[DFT-r2SCAN] Zn2PtSrGe in Imm2, orthorhombic: states at the Fermi level = 0.48 per eV per atom
[DFT-r2SCAN] Pd6MnSb2 in C2/m, monoclinic: states at the Fermi level = 0.40 per eV per atom
[DFT-r2SCAN] Ga4In9Y11 in Cmmm, orthorhombic: states at the Fermi level = 0.35 per eV per atom
[DFT-r2SCAN] Ga3Ni2Y in P6/mmm, hexagonal: states at the Fermi level = 0.43 per eV per atom
[DFT-r2SCAN] Y2Ni2Zn15 in R-3m: states at the Fermi level = 0.45 per eV per atom
[DFT-r2SCAN] Al11IrSr in C2/m, monoclinic: states at the Fermi level = 0.35 per eV per atom
[DFT-r2SCAN] Ru4MnTa5 in P4/mmm, tetragonal: states at the Fermi level = 0.77 per eV per atom
[DFT-r2SCAN] ZrFeKS3 in Cmcm, orthorhombic: states at the Fermi level = 0.25 per eV per atom
[DFT-r2SCAN] Zn2Pd5ScCa2 in P4/mbm, tetragonal: states at the Fermi level = 0.36 per eV per atom
[DFT-r2SCAN] GaPtSrGe2 in I-4m2, tetragonal: states at the Fermi level = 0.24 per eV per atom
[r2SCAN+rVV10] La5As4Br in I4/m, tetragonal: states at the Fermi level = 0.35 per eV per atom
[DFT-r2SCAN] Sn3Pt4ScBa2 in P-4m2, tetragonal: states at the Fermi level = 0.49 per eV per atom
[DFT-r2SCAN] SnNi7Sb2 in I4/mmm, tetragonal: states at the Fermi level = 0.31 per eV per atom
[DFT-r2SCAN] Y6In3O in Cmc21: states at the Fermi level = 0.51 per eV per atom
[DFT-r2SCAN] CuNiCa2N in P4/mmm, tetragonal: states at the Fermi level = 0.38 per eV per atom
[DFT-r2SCAN] PtNi8As2 in Cm, monoclinic: states at the Fermi level = 0.83 per eV per atom
[DFT-r2SCAN] Ba2Au3AlSn4 in P-4m2: states at the Fermi level = 0.37 per eV per atom
[DFT-r2SCAN] Al9Pd2Y in I41/amd, tetragonal: states at the Fermi level = 0.39 per eV per atom
[DFT-r2SCAN] TaMoC in P4/nmm: states at the Fermi level = 0.56 per eV per atom
[DFT-r2SCAN] AlZnAg2Mg in P3m1, trigonal: states at the Fermi level = 0.25 per eV per atom
[DFT-r2SCAN] Al4GaNi2 in R-3m, rhombohedral: states at the Fermi level = 0.41 per eV per atom
[r2SCAN+rVV10] Y8PTe4S3 in R-3m, rhombohedral: states at the Fermi level = 0.26 per eV per atom
[DFT-r2SCAN] BiRhMg3 in Pmma, orthorhombic: states at the Fermi level = 0.26 per eV per atom
[DFT-r2SCAN] Mn2Cr6Ti in C2/m, monoclinic: states at the Fermi level = 0.42 per eV per atom